Compound & Space group & Method & Bulk modulus B0 [GPa] \\
\hline
KSbP₂S₆ & P2₁, No. 4 & r²SCAN+rVV10 & 19 \\
Ti₅C₄N & R3̄m, No. 166 & r²SCAN+rVV10 & 273 \\
ordered Mg₀.₂Zn₀.₈Te & P3m1, No. 156 & r²SCAN+rVV10 & 49 \\
Sc₄CoZn₃ & Im3̄m, No. 229 & DFT (r2SCAN) & 85 \\
BaCdAsH & P4/nmm & r²SCAN+rVV10 & 41 \\
BaMg₉Cd₂ & I4₁/amd, No. 141 & DFT (r2SCAN) & 37 \\
LuMn₆Sn₆ & P6/mmm, No. 191 & DFT (r2SCAN) & 65 \\
CdGeAsP & I212121 & r²SCAN+rVV10 & 70 \\